Calculated properties

r²SCAN run on additional O atom in a-Ta50Si20N30, model-averaged, half filling of the ground-state site, ideal triplet O2 gas (remark: not checked against measurements; a most stable site has a host atom moved to another place, and a lower one may have been missed; the glass itself settled at a site, which makes this unsure; a site's energy may be too low, if the glass itself settled; a learned potential made the glass) finished: log10 of the gas pressure in bar (25 °C) = -117.1, log10 of the gas pressure in bar (100 °C) = -91.6, log10 of the gas pressure in bar (400 °C) = -46.6
r²SCAN run on additional Cl atom in a-Ir45Ta55, avg. over cells, lowest-energy site occupancy 1/2, equilibrium with Cl2 (ideal gas) (remark: not checked against measurements; the glass itself settled at a site, which makes this unsure; a most stable site has a host atom moved to another place, and a lower one may have been missed; a site's energy may be too low, if the glass itself settled; a learned potential made the glass) finished: log10 of the gas pressure in bar (25 °C) = 35.0, log10 of the gas pressure in bar (100 °C) = 29.9, log10 of the gas pressure in bar (400 °C) = 20.7
PBEsol on rescaled r2SCAN geometries run on additional He atom in a-TiN, mean over cells, most stable site half filled in equilibrium with ideal He gas (remark: not checked against measurements; a learned potential made the glass) finished: log10 of the gas pressure in bar (25 °C) = 20.7, log10 of the gas pressure in bar (100 °C) = 17.7, log10 of the gas pressure in bar (400 °C) = 12.3
RPBE on rescaled r2SCAN geometries run on an extra Ar atom in amorphous TaN, mean over cells, most stable site half filled in equilibrium with ideal Ar gas (remark: not checked against measurements; a most stable site has a host atom moved to another place, and a lower one may have been missed; a learned potential made the glass) finished: log10 of the gas pressure in bar (25 °C) = 75.3, log10 of the gas pressure in bar (100 °C) = 61.5, log10 of the gas pressure in bar (400 °C) = 37.1